{"compound": "tetragonal Hf2TiC2O", "space_group": "I4/mmm, no. 139", "method": "r2SCAN", "electronic density of states near the Fermi level (within about 0.2 eV) [states/eV per atom]": 0.313}
{"compound": "monoclinic In5AlN6", "space_group": "Cm, no. 8", "system": "uniaxially strained by +2.25% along [100], zero transverse strain", "method": "LDA", "strain-induced change in total energy [meV per atom]": 5.163, "axial stress under uniaxial loading (tensile positive) [GPa]": 5.015}
{"compound": "trigonal LaBiSc2O6", "space_group": "P-3m1, no. 164", "method": "r2SCAN", "theoretical Eg (direct) [eV]": 2.631}
{"compound": "W2NbCrN4", "space_group": "P3m1", "method": "r²SCAN+rVV10", "electronic density of states near the Fermi level (within about 0.4 eV) [states/eV per atom]": 0.471}